* TlRhCrO6 in P312: SevenNet-0 (machine-learned potential) (remark: without LO-TO splitting) highest-frequency Γ mode without LO–TO splitting 542 cm⁻¹
* GaPd6Te in P4/mmm: optB88-vdW theoretical energy gap 0.0 eV